Simulation summary

Within harmonic transition-state theory on RPBE//rev-vdW-DF2, the reaction TiNCl* + H* → TiN* + HCl* on N/Ti-terminated TiN(100) (remark: freeing the products takes more than this barrier; a lower minimum lies just before the saddle; only an estimate, as no saddle converged; a reactant or product has no intact minimum) is found to have a log10(k_f/s⁻¹) at 200 °C, per site at unit coverages of -8.8, a log10(k_f/s⁻¹) at 300 °C, per site at unit coverages of -4.8 and a log10(k_f/s⁻¹) at 400 °C, per site at unit coverages of -2.0.